Simulation summary

As measured, unstrained NbN (phase not stated) has a band gap of 0 eV (a metal, no gap).
Q: What does PBEsol+DMFT give for WC-type NbN (under uniaxial strain of -3% in the [112̄0] direction)?
A: The calculated band gap is 0.00 eV.

Task: estimate the B1WC result for CdAlSbS (#160).
Answer: calculated band gap 1.03 eV

Task: estimate the r2SCAN+SOC result for Sn₂GeSi₂ (#166) (-1.6% isotropic strain within the (0001) plane).
Answer: calculated band gap 0.00 eV

Task: estimate the v2-sregTM result for Rh₄Ni (#12).
Answer: calculated band gap 0.00 eV

Q: What does HISS give for Ga₂Al₂N₃P (#156)?
A: The calculated band gap is 0.00 eV.

Q: What does r2SCAN-L give for Sc₂CS (#166) (same cell size and shape as Sc₂NS)?
A: The calculated band gap is 0.00 eV.

Task: estimate the PBEsol result for Rh2IrCu3 (Amm2).
Answer: calculated band gap 0.00 eV

Q: What does PBEsol give for NbP₄ (#15)?
A: The calculated band gap is 0.00 eV.

Task: estimate the HSE06 result for CsCl-type PdAl (+1.2% isotropic strain within the (001) plane).
Answer: calculated band gap 0.00 eV

Q: What does LC-ωPBE give for LiAlC (F-43m)?
A: The calculated band gap is 6.06 eV.

Q: What does HSE06 give for CuO (F-43m) (-2.4% uniaxial strain along [110])?
A: The calculated band gap is 0.00 eV.

Task: estimate the r2SCAN50 result for Mg₄ZnO₅ (#166).
Answer: calculated band gap 8.92 eV